Calculated properties

Formula, Case, Functional, Remark, per-cell infrared absorption intensity for light polarized normal to the surface [km/mol]
Si(001)-(2×1) surface terminated with hydrogen except at the reaction site, "band of the Ge-H stretch of GeH2 bonded to two Si (the higher in wavenumber of 2 such; one mode per cell) at the reacting site before the step Cl* + H* → HCl(g) (with one atom from each of two neighbouring top atoms that aren't dimerised (SiH-Cl and GeH-H); each site atom also has an outer H), 2.4 nm² per periodic cell", rev-vdW-DF2, not checked against measurements, 4.9